Simulation summary

At the BEEF-vdW on rev-vdW-DF2 geometries level, an ordered monolayer of the phosphonic acid C2H7O3P (R-PO(OH)2 → RPO3H* + ½ H2, R = ethyl) on Au(111) (clean surface) (surface density 3.43 molecules per nm², 1 in each cell) (remark: not checked against measurements; without the herringbone reconstruction) shows a reaction energy per molecule (from the uncoated surface and the gas, negative if favourable) of -0.09 eV and a work function of the uncoated surface of 5.35 eV. According to r2SCAN+rVV10 on rev-vdW-DF2 geometries, an ordered monolayer of the thiol C7H8S (R-SH → RS* + ½ H2, R = benzyl) on bare (110)-oriented NiAl surface (surface density 4.33 molecules per nm², 2 in each cell) (remark: not checked against measurements) has a reaction energy per molecule (from the uncoated surface and the gas, negative if favourable) of -1.69 eV and a work function of the uncoated surface of 4.86 eV.